| Crystal | Symmetry | System | Method | Result |
|---|---|---|---|---|
| monoclinic La$_{2}$O$_{2}$(SO$_{4}$) | No. 15 | - | an optimally tuned hybrid (PBE-based) | tuned share of exact exchange at short range 23.9 %; spread of the Wannier function that it's tuned on 1.68 Å² |
| rhombohedral Be$_{2}$PoTe | No. 160 | - | HSE06 | computed band gap 2.25 eV |
| monoclinic Hf$_{2}$Te | No. 12 | - | r²SCAN+rVV10 | density 11.65 g/cm³; energy above competing phases 110 meV/atom; cohesive energy 5.77 eV/atom; states at Fermi level 0.57 per eV per atom |
| monoclinic Li$_{3}$SbO$_{4}$ | No. 13 | - | DD-r²SCANH with spin-orbit coupling | computed band gap 6.81 eV |
| Mg-doped (10^19.5 cm⁻³) GaAs alloyed with 20% GaP and grown at 1000 °C with an anion share of 0.4 | - | - | VASP (PBEsol with hybrid band edges) | log10 of the compensating charge per cm³ 19.04; supersaturation 0.166 eV |
| cubic Ba$_{2}$ScSbO$_{6}$ | No. 225 | (1 1 0) surface plane | r2SCAN | surface energy 1.46 J/m2 |
| K2Pb2O3 | I213 | N on O's site | the study of a defect (r²SCAN, against HSE06's band edges, with one trapped carrier's self-interaction removed) | defect's formation energy in mid-gap, under the growth that favours it 2.56 eV; peak energy of the acceptor's emission 0.97 eV; defect's classical barrier to capture 0.52 eV |
| tetragonal Pt$_{2}$O$_{3}$Cl$_{2}$ | No. 80 | - | r2SCAN | density 7.20 g/cm³; energy above competing phases 76 meV/atom; cohesive energy 3.75 eV/atom |
| Ruddlesden-Popper Ba$_{2}$SnO$_{4}$ | - | - | HSE06 | computed band gap 4.37 eV |
| cubic CdSc$_{2}$O$_{4}$ | No. 227 | - | HSE06 | computed least direct gap 4.49 eV |
| YTcSi | P4/nmm | no spin | r2SCAN | density 6.23 g/cm³; cohesive energy 5.63 eV/atom; states at Fermi level 0.977 per eV per atom |
| Si: silicon with 1 O and 1 H added, and 1 Si removed, in charge state −1, structure 48d331 | - | - | Our DFT code (PBEsol) | energy from the start -1.44 eV |
| rhombohedral CsPa$_{3}$As$_{4}$ | No. 166 | - | PBE | magnetic moment 0.00 μB/atom |
| tetragonal In$_{2}$TeO$_{6}$ | No. 136 | - | G₀W₀@r²SCAN | computed band gap by G0W0 3.00 eV |
| Rb2CaZnH6 | Fm-3m | - | HSE06 | computed band gap 3.33 eV |
| SiC: 4H-SiC with 3 Si added and 2 C removed, structure 995971 | - | - | Our DFT code (PBEsol) | energy from the start 0.33 eV |